1. an isolated pair of neutral Mn and Se atoms, lowest electronic state found, spin-unrestricted: scalar-relativistic r²SCAN net number of unpaired spins (2 Å apart) 5
2. cation-codoped polar orthorhombic HfO2 containing In (3.12% of cation sites) and Nb (3.12% of cation sites), relaxed lattice parameters and positions (zero stress), one Hf30InNbO64 SQS, no configurational averaging: r²SCAN (remark: not checked against measurements) lattice constant a 5.249 Å, lattice constant b 5.028 Å, lattice constant c 5.061 Å
3. tetragonal (P42/nmc) Hf0.5Zr0.5O2 co-doped with Y on 12.5% and Ge on 6.25% of the cation sites, with compensating vacancies on 3.12% of the O sites, relaxed lattice parameters and positions (zero stress), one Hf13Zr13Y4Ge2O62 SQS, no configurational averaging: HSE (remark: not checked against measurements; the tetragonal cell is distorted, and is tetragonal only on average) mean optical permittivity 4.40
4. pristine Cu(111), reaction Ru(tmm)(CO)3 → Ru(tmm)(CO)2* + CO* (Ru(tmm)(CO)3 = tricarbonyl(trimethylenemethane)ruthenium) at a full inhibitor layer of butylamine (bound by BuNH2 → C4H10N* + ½ H2; 6.1 per nm²), 1.48 nm² slab cell, gas phase at 10 Pa: transition-state theory on optB88-vdW//r²SCAN+rVV10 (remark: not checked against measurements; a surface atom is drawn up, over an unknown barrier; from a constrained structure, not a true saddle; with estimated vibrations) log10 of the rate constant of the reaction from the adsorbed state in s⁻¹ (250 °C) -30.6